Computed values

Compound	Symmetry	Case	Theory	Remark	Result
CsFe2S3	C2/m	neutral Cs vacancy, 24-atom cell	PBEsol	-	mean outward shift of the defect site's first shell of neighbours 0.011 Å; largest shift of a host atom 0.063 Å
SrMgPdZn	No. 160	V_Mg[0] defect, calculated in a cell of 32 atoms	HSE06	-	density of states within about 0.4 eV of the Fermi level 0.397 states/eV per atom
LiScPdGe	No. 216	(110) surface, thickness t = 6.6 Å	r2SCAN	-	surface energy 1.20 J/m2
Sc5RhAu4	No. 123	Sc_Au[0] defect (8-fold site), 40-atom supercell, elemental reference states	r2SCAN+SOC	doubtful: it includes the strain energy of another functional's geometry	formation energy 1.87 eV
La2ZnGe	No. 225	Ca_La defect, 1 in every 16 substituted	AM05	-	density of states within about 0.4 eV of the Fermi level 0.674 states/eV per atom
ZnInGa3	P1	Cd substituting for Zn, 1 in 5	r2SCAN	-	lattice constant a 4.123 Å; lattice constant b 4.129 Å; lattice constant c 6.521 Å; mean distance from the doped site to its 5 nearest neighbours 2.772 Å; change in volume per atom 2.111 %
SrBi2O6	No. 193	V_Bi[0] defect, calculated in a cell of 36 atoms	MS0	-	net spin moment of the cell 5 μB; largest spin moment on one atom 0.679 μB
cesium zirconium chloride	No. 225	(111) surface, thickness t = 12.0 Å	HSE06	-	ionization potential 7.79 eV
Ca4Mg2Pd5AuAs8	No. 111	dopants far apart	r2SCAN	-	shortest distance between the two Au atoms 6.053 Å
KCaClBr2	Cmcm	-	HSE06	-	calculated band gap 5.85 eV
D019 WCo3	-	Y_W defect, 1 in every 6 substituted	PBEsol	-	lattice constant a 5.085 Å; lattice constant c 4.082 Å; mean distance from the doped site to its 12 nearest neighbours 2.618 Å; change in volume per atom 2.484 %
Cs2YbCl4	No. 139	(100) surface, thickness t = 5.3 Å	HSE06	-	mean distance to the nearest neighbour 2.917 Å; distance between the film's outermost nuclei 3.537 Å; shortest distance between two atoms 2.666 Å